DFT results

r2SCAN run on Nb3S4 (space group P6_3/m, #176), sulfur-site bromine (6-fold site), substitution level 1/16 finished: lattice parameter along the a axis = 9.743 Å, c = 3.401 Å, average nearest-neighbor distance at the 6-coordinate dopant site = 2.770 Å, ΔV_atom/V_atom = 2.523 %
r2SCAN run on chalcopyrite CdSiAs2 (space group I-42d, #122), cadmium-site bismuth, 25% Bi doping finished: lattice parameter along the a axis = 6.147 Å, c = 10.53 Å, average nearest-neighbor distance at the 4-coordinate dopant site = 2.845 Å, ΔV_atom/V_atom = 3.727 %
r2SCAN run on In5GaN6 (space group Cm, #8), nitrogen-site oxygen (site 6 of 6), 5.56% O doping finished: lattice parameter along the a axis = 12.85 Å, cell parameter along the b axis = 3.495 Å, c = 8.268 Å, average nearest-neighbor distance at the 4-coordinate dopant site = 2.210 Å, ΔV_atom/V_atom = 0.810 %
HSE06 run on InAl2BN4 (space group P-42m, #111) finished: lattice parameter along the a axis = 4.367 Å, c = 4.265 Å
r2SCAN run on Hf5Al11 (space group P4mm, #99) finished: lattice parameter along the a axis = 4.044 Å, c = 16.93 Å
r2SCAN run on TaNi4Cu (space group F-43m, #216) finished: lattice parameter along the a axis = 6.553 Å
r2SCAN run on Rb2MgMnF6 (space group Fm-3m, #225), magnesium-site calcium, substitution level 1/4 finished: lattice parameter along the a axis = 8.391 Å, average nearest-neighbor distance at the 6-coordinate dopant site = 2.180 Å, ΔV_atom/V_atom = 3.967 %
r2SCAN run on Hf3Co (space group Pm-3n, #223) finished: lattice parameter along the a axis = 5.280 Å, crystallographic density D_x = 13.41 g cm⁻³, mean distance to the closest neighbouring atom = 2.718 Å, avg. distance from Co to its 12 NNs = 2.952 Å
HSE06 run on LiSrBO3 (space group P2_1/c, #14), boron-site gallium, substitution level 1/4 finished: lattice parameter along the a axis = 6.838 Å, cell parameter along the b axis = 6.651 Å, c = 8.181 Å, average nearest-neighbor distance at the 3-coordinate dopant site = 1.758 Å, ΔV_atom/V_atom = 7.124 %
r²SCAN+D3(BJ) run on Sn4S3Se5 (space group P3m1, #156) finished: lattice parameter along the a axis = 3.763 Å, c = 24.46 Å
r²SCAN+rVV10 run on PtTe (space group R-3m, #166) finished: lattice parameter along the a axis = 3.966 Å, c = 20.20 Å [experiment: a = 3.963, c = 19.983 Å (ZrCl type, monoclinic structure described in idealised rhombohedral symmetry, hexagonal axes)]
r2SCAN run on Cu10Hg4AlGa (space group Cmmm, #65) (remark: doubtful: the k-mesh, or the interpolation on it, may be too coarse) finished: lattice parameter along the a axis = 6.077 Å, c = 5.923 Å
r2SCAN run on Cu3AsS4 (space group P-43m, #215), copper-site silicon, substitution level 1/12 finished: lattice parameter along the a axis = 5.310 Å, average nearest-neighbor distance at the 4-coordinate dopant site = 2.123 Å, ΔV_atom/V_atom = 2.880 %
HSE06 run on HgZn2SSe2 (space group P1, #1) finished: lattice parameter along the a axis = 13.51 Å, cell parameter along the b axis = 4.051 Å, c = 5.783 Å, crystallographic density D_x = 6.040 g cm⁻³, mean distance to the closest neighbouring atom = 2.431 Å, avg. distance from Zn to its 4 NNs = 2.434 Å
r2SCAN run on Sr2Pd4GeBi3 (space group P-4m2) finished: lattice parameter along the a axis = 4.727 Å, c = 10.81 Å
r2SCAN run on CuMoO4-III (space group P-1, #2), copper-site rhenium, substitution level 1/4 (remark: not the ground state) finished: lattice parameter along the a axis = 4.647 Å, cell parameter along the b axis = 4.912 Å, c = 5.752 Å, average nearest-neighbor distance at the 4-coordinate dopant site = 1.972 Å, ΔV_atom/V_atom = -1.626 %